DFT results

crystal & space group & system & method & result \\
\hline
Zr$_6$PtAl$_2$ intermetallic & P$\bar{6}$2m & - & vdW-DF-cx & average DOS within approximately ±0.2 eV of the Fermi level 1.101 states/eV per atom \\
gamma-O$_2$Te & - & -2.4% strain applied along the [100] axis & r2SCAN+rVV10 & elastic strain energy 1.791 meV atom⁻¹; uniaxial stress (tension positive) -1.560 GPa \\